Computed values

Calculations on Mg2Cd3STe4 (space group Cm) with PBEsol yield an average volume per atom of 31.6 Å^3/atom.
With PET-MAD-S 1.6 (machine-learned potential), we obtain for Cu5Hg (space group P-62m) an average volume per atom of 13.1 Å^3/atom.